First-principles data

3C-SiC in F-43m by r2SCAN+D3(BJ) => energy difference ΔE with respect to the R3m phase 0.12 meV per atom
ordered Si₀.₅Sn₀.₅ in F4̄3m by PET-MAD-S 1.6 (machine-learned potential) => energy difference ΔE with respect to the R3m phase -39.27 meV per atom
cubic perovskite KNbO₃ by r2SCAN+D3(BJ)-ATM => energy difference ΔE with respect to the R3m phase 7.92 meV per atom
ordered Cd₀.₅Zn₀.₅S in P4̄m2 by PBE (remark: doubtful: it includes the strain energy of another functional's geometry) => energy difference ΔE with respect to the R3m phase -14.59 meV per atom